DFT results

| Formula | Symmetry | Functional | Result |
|---|---|---|---|
| BeB₂O₄ | I4̄2d, #122 | PBE | atomic volume 6.7 Å³ per atom |
| Rb2PdCl5 | I4/mmm | HSEsol | magnetic moment 0.00 μB/atom |
| Li₃Y₂As₂P | P3̄m1, #164 | r²SCAN+rVV10 | heat of formation -1.21 eV/atom |
| CrOI | Pmmn, #59 | PBE | magnetic moment 0.00 μB/atom |
| mercury gallium bromide Hg₅Ga₂Br₈ | P1̄, #2 | r²SCAN+rVV10 | magnetic moment 0.00 μB/atom |
| Li5ScS4 | R3m | r²SCAN | calculated energy gap 1.43 eV |
| iron gallium selenide FeGa₂Se₄ | I4̄, #82 | r²SCAN | density ρ 4.95 g cm⁻³; decomposition energy (negative if stable) 11 meV atom⁻¹; cohesive energy 3.53 eV/atom |
| NiSb2Si2O10 | P21/c | r²SCAN+U | calculated energy gap 3.04 eV |